orthorhombic PbSn2SiO8 (Cmmm) by WC (remark: doubtful: it includes the strain energy of another functional's geometry) → E_form -1.6 eV atom⁻¹
Li3POSe3 (Cm) by DFT (r2SCAN) → E_form -1.3 eV atom⁻¹